Simulation summary

[PBE] AlGaN2 (Pmn21): highest zone-centre vibration of the computed cell = 698.7 cm⁻¹
[PBE+U] CaZnC2O6 (R-3): highest zone-centre vibration of the computed cell = 1378 cm⁻¹, energy of mixing from CaCO3 and ZnCO3 in the R-3c structure = 1.108 meV/atom
[PET-OMAD-S (machine-learned potential)] LiZnPTe2Se2 (C2): highest zone-centre vibration of the computed cell = 403.8 cm⁻¹, energy of mixing from LiZnPTe4 and LiZnPSe4 in the I-4 structure = 2.273 meV/atom
[MACE-MPA-0 (machine-learned potential)] CsRbPb2Cl3IBr2 (Pmm2): highest zone-centre vibration of the computed cell = 231.5 cm⁻¹
[SCAN] SiGe7 (P-43m): highest zone-centre vibration of the computed cell = 387.1 cm⁻¹, energy of mixing from Ge and Si in the Fd-3m structure = 9.751 meV/atom
[MACE-MPA-0 (machine-learned potential)] HfGeZrTiO8 (Pm): highest zone-centre vibration of the computed cell = 749.0 cm⁻¹
[PET-OMat-S (machine-learned potential)] Sb4Se2STe3 (Cm): highest zone-centre vibration of the computed cell = 222.4 cm⁻¹
[MACE-MPA-0 (machine-learned potential)] HfTi2SnO8 (P3m1): highest zone-centre vibration of the computed cell = 932.4 cm⁻¹
[rVV10] Ge4O2SeTe (Pm): highest zone-centre vibration of the computed cell = 517.4 cm⁻¹
[PBE] Mg4Sn3SiN8 (P3m1): highest zone-centre vibration of the computed cell = 910.8 cm⁻¹, energy of mixing from MgSiN2 and MgSnN2 in the P3m1 structure = -4.863 meV/atom
[MACE-MPA-0+D3(BJ) (machine-learned potential)] BaSrZr2O6 (I4mm): highest zone-centre vibration of the computed cell = 797.9 cm⁻¹
[PBE] Sn5Si3 (P-43m): highest zone-centre vibration of the computed cell = 317.8 cm⁻¹, energy of mixing from Si and Sn in the Fd-3m structure = 137.8 meV/atom